DFT results

## InGa<sub>3</sub>PAs<sub>2</sub>Sb in Pmm2
HSE06 results
remark: doubtful: it includes the strain energy of another functional's geometry
In<sub>4</sub>PAs<sub>2</sub>Sb–Ga<sub>4</sub>PAs<sub>2</sub>Sb mixing energy (Pmm2 endmembers as reference): -1.122 meV/atom

## In<sub>2</sub>Ga<sub>2</sub>PAs<sub>2</sub>Sb in Pmm2
LDA results
In<sub>4</sub>PAs<sub>2</sub>Sb–Ga<sub>4</sub>PAs<sub>2</sub>Sb mixing energy (Pmm2 endmembers as reference): 19.38 meV/atom